Calculated properties

| crystal | system | method | remark | result |
|---|---|---|---|---|
| gas-phase reaction GaMe2(SiMe3) → GaMe2 + SiMe3 | - | ωB97M(2)//PBE0-D3(BJ) | not checked against measurements | bond dissociation enthalpy (BDE) at 298 K 288.0 kJ/mol |
| gas-phase reaction Zr(OMe)4(NH3) → Zr(OMe)4 + NH3 | - | r2SCAN-D4//PBE0-D3(BJ) | not checked against measurements | bond dissociation enthalpy (BDE) at 298 K 53.3 kJ/mol |
| gas-phase reaction LaCl2(SH) → LaCl2 + SH | - | ωB97M-V//PBE0-D3(BJ) | not checked against measurements | bond dissociation enthalpy (BDE) at 298 K 398.7 kJ/mol; ΔG_r at 298 K and 1 bar 360 kJ/mol; ΔG_r at 500 K and 1 bar 332 kJ/mol; ΔG_r at 700 K and 1 bar 305 kJ/mol |
| gas-phase reaction SnH3(SiMe3) → SnH3 + SiMe3 | - | ωB97M(2)//PBE0-D3(BJ) | - | bond dissociation enthalpy (BDE) at 298 K 290.9 kJ/mol |
| the gas-phase reaction WBr → W + Br | - | ωB97M-V//PBE0-D3(BJ) | a ground state's spin is unsure | bond dissociation enthalpy (BDE) at 298 K 342.3 kJ/mol; ΔG_r at 298 K and 1 bar 316 kJ/mol; ΔG_r at 500 K and 1 bar 298 kJ/mol; ΔG_r at 700 K and 1 bar 280 kJ/mol |
| gas-phase reaction MoCl5(NCMe) → MoCl5 + MeCN | NCMe: acetonitrile | r2SCAN-D4//PBE0-D3(BJ) | this method missed its lab check | bond dissociation enthalpy (BDE) at 298 K 63.1 kJ/mol |
| the gas-phase reaction BCl2(NCO) → BCl2 + NCO | - | ωB97M(2)//PBE0-D3(BJ) | not checked against measurements | bond dissociation enthalpy (BDE) at 298 K 558.6 kJ/mol |
| gas-phase reaction InCl3(NMe3) → InCl3 + NMe3 | - | PBE0-D3(BJ) | this method missed its lab check | bond dissociation enthalpy (BDE) at 298 K 144.6 kJ/mol; reaction entropy ΔS_r (298 K, 1 bar) 167 J/(mol K) |
| gas-phase reaction GeCl4(NMe3) → GeCl4 + NMe3 | - | ωB97M-V//PBE0-D3(BJ) | not checked against measurements | bond dissociation enthalpy (BDE) at 298 K 23.0 kJ/mol; ΔG_r at 298 K and 1 bar -27 kJ/mol; ΔG_r at 500 K and 1 bar -63 kJ/mol; ΔG_r at 700 K and 1 bar -97 kJ/mol |
| gas-phase reaction BBr3(PMe3) → BBr3 + PMe3 | - | PBE0-D3(BJ) | this method missed its lab check | bond dissociation enthalpy (BDE) at 298 K 161.3 kJ/mol; reaction entropy ΔS_r (298 K, 1 bar) 170 J/(mol K) |
| gas-phase reaction MnF2 → MnF + F | - | r2SCAN-D4//PBE0-D3(BJ) | - | bond dissociation enthalpy (BDE) at 298 K 538.4 kJ/mol |
| gas-phase reaction SeH(SMe) → SeH + SMe | - | PBE0-D3(BJ) | not checked against measurements | bond dissociation enthalpy (BDE) at 298 K 233.0 kJ/mol; reaction entropy ΔS_r (298 K, 1 bar) 135 J/(mol K) |
| gas-phase reaction Fe(CO)4(CNMe) → Fe(CO)3(CNMe) + CO | CNMe: methyl isocyanide | ωB97M-V//PBE0-D3(BJ) | this method missed its lab check; unsure, as CCSD(T) disagrees; a ground state's spin is unsure | bond dissociation enthalpy (BDE) at 298 K 131.3 kJ/mol; ΔG_r at 298 K and 1 bar 71 kJ/mol; ΔG_r at 500 K and 1 bar 30 kJ/mol; ΔG_r at 700 K and 1 bar -10 kJ/mol |
| gas-phase reaction Si(NMe2)3(OiPr) → Si(NMe2)2(OiPr) + NMe2 | - | ωB97M(2)//PBE0-D3(BJ) | not checked against measurements | bond dissociation enthalpy (BDE) at 298 K 426.0 kJ/mol |
| gas-phase reaction Bi(NCO)3 → Bi(NCO)2 + NCO | - | ωB97M-V//PBE0-D3(BJ) | not checked against measurements | bond dissociation enthalpy (BDE) at 298 K 288.9 kJ/mol; ΔG_r at 298 K and 1 bar 237 kJ/mol; ΔG_r at 500 K and 1 bar 201 kJ/mol; ΔG_r at 700 K and 1 bar 164 kJ/mol |
| gas-phase reaction ZnMe(OiPr) → Zn(OiPr) + Me | - | ωB97M-V//PBE0-D3(BJ) | this method missed its lab check | bond dissociation enthalpy (BDE) at 298 K 318.8 kJ/mol; ΔG_r at 298 K and 1 bar 275 kJ/mol; ΔG_r at 500 K and 1 bar 244 kJ/mol; ΔG_r at 700 K and 1 bar 213 kJ/mol |